rhombohedral Mg$_2$SnGeO$_6$ (R3, No. 146), (11-20) plane strained biaxially by +1% by PBE+D3(BJ) (remark: doubtful) => hole effective mass (harmonic mean over directions) 2.048 m_0
Cu4PbP10 (R3m) by PBEsol (remark: doubtful: the gap is so narrow that the bands may be inverted) => hole effective mass (harmonic mean over directions) 0.372 m_0
tetragonal GaTiTaO$_6$ (P4$_2$nm, No. 102), pressure: 7.5 GPa by GLLB-SC => hole effective mass (harmonic mean over directions) 1.987 m_0
ZrO2 (Pca21) by r2SCAN => hole effective mass (harmonic mean over directions) 1.937 m_0
monoclinic GeSi$_2$O$_6$ (C2, No. 5), (001) plane strained biaxially by +1% by PBEsol (remark: doubtful) => hole effective mass (harmonic mean over directions) 3.402 m_0
AlInGa2S6 (R3), +2.4% biaxial strain in the (0001) plane, other dimensions held by PBEsol => hole effective mass (harmonic mean over directions) 0.649 m_0, mean in-plane stress σ$_∥$ (positive = tensile) 5.033 GPa
Rb3LiO2 (Pn-3m) by PBEsol => hole effective mass (harmonic mean over directions) 2.931 m_0
orthorhombic BaAg$_2$SnS$_4$ (I222, No. 23), (001) plane strained biaxially by -0.5% by PBEsol (remark: doubtful: the gap is so narrow that the bands may be inverted) => hole effective mass (harmonic mean over directions) 0.381 m_0
trigonal Sn$_3$S$_2$Se$_4$ (P3m1, No. 156), +1.5% [1-100] uniaxial strain by PBE+D3(BJ) => hole effective mass (harmonic mean over directions) 0.644 m_0, energy relative to the unstrained structure 1.599 meV/atom, tension-positive uniaxial stress 1.396 GPa
trigonal W$_4$S$_7$Se (P3m1, No. 156), pressure: 1 GPa by PBE+D3(BJ) => hole effective mass (harmonic mean over directions) 0.757 m_0
CsZnAs3O6 (R3) by r2SCAN+D3(BJ) (remark: doubtful) => hole effective mass (harmonic mean over directions) 1.300 m_0
monoclinic W$_4$Se$_7$S (Cm, No. 8), (001) plane strained biaxially by -1% by PBE => hole effective mass (harmonic mean over directions) 0.756 m_0
monoclinic Cd$_2$ZnCl$_6$ (C2/m, No. 12), (010) plane strained biaxially by +0.8% by LDA (remark: doubtful) => hole effective mass (harmonic mean over directions) 1.570 m_0
orthorhombic MgCdZn$_2$O$_4$ (Amm2, No. 38), +1.5% [010] uniaxial strain by PBE => hole effective mass (harmonic mean over directions) 0.513 m_0, energy relative to the unstrained structure 0.875 meV/atom, tension-positive uniaxial stress 1.460 GPa
trigonal LaY$_2$AlO$_6$ (P3m1, No. 156) by PBEsol (remark: doubtful) => hole effective mass (harmonic mean over directions) 5.601 m_0
orthorhombic NaLiB$_2$Cl$_8$ (Amm2, No. 38) by PBEsol (remark: doubtful) => hole effective mass (harmonic mean over directions) 2.598 m_0
Y2Si2O7 (P21/m), -1% uniaxial strain along [100] by revPBE (remark: doubtful) => hole effective mass (harmonic mean over directions) 4.333 m_0
NaI (Fm-3m) by PBEsol => hole effective mass (harmonic mean over directions) 0.740 m_0
rhombohedral CdZn$_4$S$_4$Se (R3m, No. 160), strained +6.75% in shear between [1-100] and [0001] by PBE => hole effective mass (harmonic mean over directions) 0.425 m_0, energy relative to the unstrained structure 6.935 meV/atom, tangential stress 1.493 GPa
cubic TlCl (Pm-3m, No. 221) by PBE => hole effective mass (harmonic mean over directions) 0.467 m_0; vs experiment: hole mass = 0.58 m_e (CsCl structure, along parallel, polaron mass, X point)
trigonal Zn$_8$SSe$_4$Te$_3$ (P3m1, No. 156) by PBE => hole effective mass (harmonic mean over directions) 0.252 m_0
tetragonal HfZrO$_4$ (P-4m2, No. 115), pressure: 4 GPa by PBE (remark: doubtful) => hole effective mass (harmonic mean over directions) 1.624 m_0
cubic Rb$_2$KAsF$_6$ (Fm-3m, No. 225), strained +1.5% in shear between [001] and [110] by PBEsol (remark: doubtful) => hole effective mass (harmonic mean over directions) 1.892 m_0
tetragonal Hf$_2$ZrTiO$_8$ (P-42m, No. 111), (001)-plane biaxial strain: -1.5%, cell clamped out of plane by LDA (remark: doubtful) => hole effective mass (harmonic mean over directions) 2.323 m_0, energy relative to the unstrained structure 9.791 meV/atom